DFT results

Crystal	Symmetry	System	Functional	Remark	Result
rhombohedral CuGaSn	R-3m	(11-20) facet, 10.7-Å-thick slab	r2SCAN+rVV10	-	specific surface energy 0.90 J m-2
tetragonal Au2Ag	I4/mmm	(001) facet, 6.1-Å-thick slab	HSE06	-	density of states within about 0.2 eV of the Fermi energy 0.241 states/eV per atom
orthorhombic SrCaGa2	Amm2	-	PBEsol	-	lowest Γ-point phonon frequency excluding acoustic modes (imaginary reported as negative) 100.9 cm-1
tetragonal Sc2RuZn2	I4/mmm	-	PET-MAD-S 1.6 (machine-learned potential)	doubtful: it relaxed to a cell whose proportions differ from the given one's by over 8%; without LO-TO splitting	top zone-centre optical mode 301 cm-1